Calculated properties

Al3Sc (Pm-3m), Ca migration by the vacancy mechanism, on Al's site, paired with a vacancy of Al / RPBE on r2SCAN geometries (remark: not checked against measurements; activation energies built on it missed their lab check) / migration barrier (in all three dimensions): 1.32 eV / top of the highest hop in which the guest moves (above the lowest guest-vacancy pair): 1.32 eV
Al3Nb (I4/mmm, tetragonal), vacancy-assisted Hf migration, substitutional on the Al site, paired with V_Al / optB86b-vdW on r2SCAN geometries (remark: not checked against measurements; an upper bound; activation energies built on it missed their lab check) / migration barrier (within the (001) plane): 1.20 eV / upper bound on the migration barrier (in all three dimensions): 1.62 eV / top of the highest hop in which the guest moves (above the lowest guest-vacancy pair): 0.47 eV
NNb2 (P-31m, trigonal), vacancy-assisted Ta migration, substitutional on the Nb site, paired with V_Nb / r2SCAN (remark: not checked against measurements; activation energies built on it missed their lab check) / migration barrier (within the (001) plane): 3.46 eV / upper bound on the migration barrier (in all three dimensions): 4.20 eV / top of the highest hop in which the guest moves (above the lowest guest-vacancy pair): 3.46 eV
diffusion of the pair of substitutional Cu and a vacancy on Ru sites along the Σ7 (321)[-111] symmetric tilt grain boundary in CsCl-type RuAl / RPBE (remark: not checked against measurements) / migration barrier (along [-111]): 2.60 eV / migration barrier (along [1-45]): 2.60 eV / migration barrier in the easiest direction minus the bulk's: 0.49 eV / migration barrier in the easiest direction minus the bulk's, plus the segregation energy: -0.72 eV
MoP (P-6m2, hexagonal), vacancy-assisted Cd migration, substitutional on the P site, paired with V_P / optB86b-vdW on r2SCAN geometries (remark: not checked against measurements; activation energies built on it missed their lab check) / migration barrier (within the (001) plane): 1.81 eV / upper bound on the migration barrier (in all three dimensions): 4.39 eV / top of the highest hop in which the guest moves (above the lowest guest-vacancy pair): 1.71 eV
RuTi (Pm-3m, cubic), vacancy-assisted Y migration, starting from Y_Ru + V_Ru, lowest-energy pair with Y moved to the Ti site / optB86b-vdW on r2SCAN geometries (remark: not checked against measurements; a structure wasn't relaxed in its final electronic state; an upper bound; activation energies built on it missed their lab check) / migration barrier (in all three dimensions): 4.33 eV / top of the highest hop in which the guest moves (above the lowest guest-vacancy pair): 1.76 eV
Si2Zr (Cmcm, orthorhombic), vacancy-assisted Hf migration, Zr-site substitution with a V_Zr partner, c < a < b setting / RPBE on r2SCAN geometries (remark: not checked against measurements; activation energies built on it missed their lab check) / migration barrier (within the (010) plane): 5.04 eV / upper bound on the migration barrier (in all three dimensions): 5.59 eV / top of the highest hop in which the guest moves (above the lowest guest-vacancy pair): 4.90 eV
AlCTa2 (P63/mmc, hexagonal), diffusion of interstitial Li / PBEsol on r2SCAN geometries (remark: not checked against measurements) / migration barrier (within the (001) plane): 0.65 eV / upper bound on the migration barrier (in all three dimensions): 5.29 eV / solution energy at the highest saddle (against bulk Li): 2.19 eV
Ni3Si (Pm-3m), Ca migration by the vacancy mechanism, on Ni's site, paired with a vacancy of Ni / optB86b-vdW on r2SCAN geometries (remark: not checked against measurements; activation energies built on it missed their lab check) / migration barrier (in all three dimensions): 1.83 eV / top of the highest hop in which the guest moves (above the lowest guest-vacancy pair): 1.83 eV
CZr (Fm-3m, cubic), vacancy-assisted In migration, substitutional on the C site, paired with V_C / RPBE on r2SCAN geometries (remark: not checked against measurements; activation energies built on it missed their lab check) / migration barrier (in all three dimensions): 3.13 eV / top of the highest hop in which the guest moves (above the lowest guest-vacancy pair): 1.89 eV
Ag (Fm-3m, cubic), vacancy-assisted Ca migration, substitutional on the Ag site, paired with V_Ag / optB86b-vdW on r2SCAN geometries (remark: not checked against measurements) / migration barrier (in all three dimensions): 0.59 eV / top of the highest hop in which the guest moves (above the lowest guest-vacancy pair): 0.23 eV / solute-vacancy binding energy (positive if they attract): 0.15 eV
MoSi2 (I4/mmm, tetragonal), vacancy-assisted Ir migration, substitutional on the Mo site, paired with V_Mo / PBEsol on r2SCAN geometries (remark: not checked against measurements; an upper bound; activation energies built on it missed their lab check) / migration barrier (within the (001) plane): 6.15 eV / upper bound on the migration barrier (in all three dimensions): 9.35 eV / top of the highest hop in which the guest moves (above the lowest guest-vacancy pair): 4.44 eV
Ir (Fm-3m, cubic), vacancy-assisted Sc migration, substitutional on the Ir site, paired with V_Ir / PBEsol on r2SCAN geometries (remark: not checked against measurements) / migration barrier (in all three dimensions): 2.65 eV / top of the highest hop in which the guest moves (above the lowest guest-vacancy pair): 1.15 eV / solute-vacancy binding energy (positive if they attract): -0.07 eV
α-quartz GeO2 (P3121, trigonal), diffusion of interstitial Mo, path: the lowest for long-range travel along one line, charge +2 / r2SCAN (remark: not checked against measurements) / migration barrier: 1.27 eV
Ta2C (P-3m1), Sb migration by the interstitial mechanism / r2SCAN (remark: not checked against measurements) / migration barrier (within the (001) plane): 3.26 eV / upper bound on the migration barrier (in all three dimensions): 4.05 eV / solution energy at the highest saddle (against bulk Sb): 12.06 eV / energy of the true interstitial above the lowest form, where it takes a host atom's site: 1.19 eV / migration barrier as a true interstitial, never resting on a host atom's site: 2.17 eV
ZrN (Fm-3m), Pd migration by the interstitial mechanism / optB86b-vdW on r2SCAN geometries (remark: not checked against measurements) / migration barrier (in all three dimensions): 0.73 eV / solution energy at the highest saddle (against bulk Pd): 8.95 eV / energy of the true interstitial above the lowest form, where it takes a host atom's site: 0.64 eV / migration barrier as a true interstitial, never resting on a host atom's site: 0.11 eV
Mo3Si (Pm-3n), Ti migration by the vacancy mechanism, on Mo's site, paired with a vacancy of Mo / r2SCAN (remark: not checked against measurements; activation energies built on it missed their lab check) / migration barrier (in all three dimensions): 3.24 eV / top of the highest hop in which the guest moves (above the lowest guest-vacancy pair): 3.07 eV
TaN (P-62m), Ag migration by the interstitial mechanism / optB86b-vdW on r2SCAN geometries (remark: not checked against measurements) / migration barrier (within the (001) plane): 2.83 eV / migration barrier (in all three dimensions): 2.90 eV / energy of the true interstitial above the lowest form, where it takes a host atom's site: 0.66 eV / migration barrier as a true interstitial, never resting on a host atom's site: 2.23 eV
NV2 (P-31m, trigonal), diffusion of interstitial Cd / r2SCAN (remark: not checked against measurements) / migration barrier (within the (001) plane): 1.92 eV / migration barrier (in all three dimensions): 2.79 eV / solution energy at the highest saddle (against bulk Cd): 9.47 eV
WSi2 (I4/mmm), Ga migration by the interstitial mechanism / optB86b-vdW on r2SCAN geometries (remark: not checked against measurements; a lower, disordered structure isn't counted) / migration barrier (within the (001) plane): 0.46 eV / migration barrier (in all three dimensions): 2.76 eV
InP, diffusion of interstitial Ta, path: the lowest for long-range travel, charge +4 / r2SCAN / migration barrier: 1.88 eV
AlIr (Pm-3m, cubic), vacancy-assisted Pd migration, substitutional on the Ir site, paired with V_Ir / r2SCAN (remark: not checked against measurements; the ideal crystal is unstable in this method; an upper bound; activation energies built on it missed their lab check) / migration barrier (in all three dimensions): 4.85 eV / top of the highest hop in which the guest moves (above the lowest guest-vacancy pair): 2.91 eV
hexagonal La2O3 (P-3m1, trigonal), diffusion of the Ca_La-V_La complex, path: the lowest for long-range travel within one plane, charge -4 / PBEsol (remark: the pair may not be bound; not checked against measurements) / migration barrier: 1.69 eV
IrSi (Pnma), Al migration by the interstitial mechanism, axes b < a < c / r2SCAN (remark: not checked against measurements) / migration barrier (along [010]): 0.60 eV / migration barrier (within the (100) plane): 0.87 eV / migration barrier (in all three dimensions): 1.54 eV / solution energy at the highest saddle (against bulk Al): 1.78 eV
AlNi (Pm-3m, cubic), vacancy-assisted La migration, substitutional on the Al site, paired with V_Al / PBEsol on r2SCAN geometries (remark: not checked against measurements; activation energies built on it missed their lab check) / migration barrier (in all three dimensions): 2.95 eV / top of the highest hop in which the guest moves (above the lowest guest-vacancy pair): 2.95 eV
Si2Ta (P6222, hexagonal), vacancy-assisted Os migration, substitutional on the Ta site, paired with V_Ta / r2SCAN (remark: not checked against measurements; an upper bound; activation energies built on it missed their lab check) / migration barrier (in all three dimensions): 6.06 eV / top of the highest hop in which the guest moves (above the lowest guest-vacancy pair): 4.85 eV
cubic Y2O3 (Ia-3), Ru migration by the interstitial mechanism, path: the lowest for long-range travel, charge +1 / PBEsol (remark: a change of spin could lower the barrier; not checked against measurements) / migration barrier: 2.41 eV / migration volume (positive if pressure raises the barrier): 4.0 Å³
MgO, diffusion of interstitial S, path: the lowest for long-range travel within one plane, charge +2 / PBEsol (remark: not checked against measurements) / migration barrier: 0.25 eV
Mo2N (I41/amd, tetragonal), diffusion of interstitial Re / optB86b-vdW on r2SCAN geometries (remark: not checked against measurements; the host's order may not be its lowest; the perfect host can distort, which makes this less sure; a lower, disordered structure isn't counted) / migration barrier (in all three dimensions): 0.60 eV / solution energy at the highest saddle (against bulk Re): 7.28 eV
diffusion of the pair of substitutional Sb and a vacancy on Si sites in bulk C54 TiSi2 / RPBE (remark: the same calculation in r2SCAN missed its lab check) / migration barrier: 0.90 eV
RuSi (Pm-3m, cubic), vacancy-assisted Sb migration, substitutional on the Si site, paired with V_Si / RPBE on r2SCAN geometries (remark: not checked against measurements; activation energies built on it missed their lab check) / migration barrier (in all three dimensions): 2.53 eV / top of the highest hop in which the guest moves (above the lowest guest-vacancy pair): 2.53 eV
N3Nb4 (I4/mmm, tetragonal), diffusion of interstitial Mo / optB86b-vdW on r2SCAN geometries (remark: not checked against measurements; a lower path may be missing) / migration barrier (in all three dimensions): 2.78 eV / solution energy at the highest saddle (against bulk Mo): 9.72 eV